First-principles data

Formula & Case & Functional & Remark & net spin within the atom's Voronoi cell [electrons] \\
\hline
Si & interstitial F atom paired with an interstitial C atom (F$_\text{i}$–C$_\text{i}$), charge 0, spin 1/2, about Cs symmetry, nucleus: Si with 1 F at 1.66 Å, 1 C at 1.79 Å and 2 Si at 2.31 Å, 1.79 Å from the atom with the most spin & DD-PBE0 on HSE06 geometries & sensitive to the k-mesh & 0.014 \\